Simulation summary

Crystal  Symmetry  Functional  Remark  Highest phonon wavenumber at q = 0 (without LO–TO splitting) [cm⁻¹]
trigonal TlIrTe$_2$  P$\bar{3}$m1  r²SCAN  without LO-TO splitting  177